1. Fe3Cr [P4/mmm, #123]: MEAM (force field) atomic volume 11.8 Å^3/atom
2. AuAgCo4Y6 [I4/mmm, #139]: HSEsol theoretical bandgap energy 0.00 eV
3. Ag3AuSr4 [Pmm2, #25]: DFT-PBEsol (remark: doubtful: it relaxed to a cell whose proportions differ from the given one's by over 8%) formation energy from the elements -0.39 eV per atom
4. In3Pd2Y [P6/mmm, #191]: r²SCAN+D3(BJ) DOS near EF (about ±0.2 eV) 0.387 states/eV per atom